DFT results

Sc3IrO6 (space group R-3, no. 148) was studied in G0W0 from r2SCAN, before the exciton, where its one-shot GW bandgap before subtracting the exciton binding energy equals 4.11 eV.

Within G0W0 from r2SCAN, before the exciton, Ca2Hf5O12 (space group P-1) is found to have a one-shot GW bandgap before subtracting the exciton binding energy of 6.60 eV.